r²SCAN on r²SCAN+rVV10 geometries run on clean cubic TaN(100) in a distorted geometry, surface Ta atom (bonded to 5 N, and to F of the adsorbate; 0.5 Å below the adsorbate-free surface's top heavy atom; one of 4 alike) beside reacted SF4 (split into S (on Ta) and 4 × F (on Ta)), coverage 0.65 per nm² (remark: the thin slab distorts; the surface is metastable, as it has a lower form; other products may be lower) finished: initial-state Bader charge of Ta (no core hole) = 2.21 e, Bader charge on core-ionised Ta, counting the hole's positive charge = 1.72 e, range of initial-state Ta 4f7/2 core-level shifts among like atoms (max − min) = 0.31 eV
r²SCAN on r²SCAN+rVV10 geometries run on adsorbate-free Ta (110) facet, surface Ta atom (bonded to 10 Ta, and to Cl of the adsorbate; level with the adsorbate-free surface's top heavy atom) beside reacted ClF3 (split into Cl (on Ta) and 3 × F (on Ta)), coverage 0.81 per nm² (remark: other products may be lower) finished: initial-state Bader charge of Ta (no core hole) = 0.07 e, Bader charge on core-ionised Ta, counting the hole's positive charge = -0.61 e